DFT results

Calculations on the (001) facet of tetragonal vanadium(III) oxyfluoride (VOF) (P4_12_12, #92) (thickness t = 6.1 Å) with HSE12 yield a calculated band gap of 3.06 eV. Calculations on monoclinic ordered InZr0.5Ti0.5F5 (Cm, #8) with HSE (remark: doubtful: it includes the strain energy of another functional's geometry) yield an energy of mixing from InTiF5 and InZrF5 in the Imm2 structure of -1.395 meV/atom. Calculations on cubic PdNi4In (F-43m, #216) with r²SCAN yield a lattice constant a of 6.714 Å. With GGA-PBEsol, we obtain for hexagonal FrPbCO3F (P-6m2, #187) a lowest optical phonon at the zone centre (negative if imaginary) of -102.6 cm⁻¹. With HSE, we obtain for tetragonal Si3Ge2Sn (I-4m2, #119) a calculated smallest direct gap of 0.740 eV. Calculations on orthorhombic RhPt2ZnO6 (Cmmm, #65) with vdW-DF-cx (remark: doubtful: the k-mesh, or the interpolation on it, may be too coarse) yield a largest spin moment on one atom of 0.197 μB. Calculations on the (11-20) surface of Ga3BN3P (P3m1) (7.9 Å film) with WC yield an ionization potential of 5.04 eV. With BEEF-vdW, we obtain for the (100) facet of monoclinic bismuth oxyselenide (Bi2O2Se) (C2/c, #15) (thickness t = 16.5 Å) an ionization potential of 4.70 eV. In experiments on Bi2O2Se (I4/mmm), the ionisation energy is 5.1 eV (n-type, valence band level).